We ran PBEsol ΔSCF on r²SCAN geometries on a defect pair of S substituting for O and Lu substituting for Hf in m-HfO$_2$ (charge -1, on the O site with 3 Hf at 2.04 to 2.14 Å, atom: S with 4 Hf at 2.37 to 3.16 Å, 1 Lu at 2.63 Å and 8 O at 2.66 to 3.00 Å, part of the defect) (remark: such values missed their lab check, which had only other elements) and found that its S 2p XPS chemical shift vs. S on the O site (q = 0) is -0.31 eV. When Be on Ga's site next to S on N's site in wurtzite GaN (P63mc) (charge 0, atom: S with 1 Be at 2.14 Å and 3 Ga at 2.24 to 2.25 Å, part of the defect) is calculated with r²SCAN ΔSCF (remark: such values missed their lab check, which had only other elements), the S 2p XPS chemical shift vs. S on the N site (q = +1) is -0.74 eV, the S 2p initial-state CLS vs. S_N (q = +1) is -0.79 eV and the final-state relaxation contribution to the S 2p BE shift (reference: S on the N sublattice at charge +1) is 0.05 eV.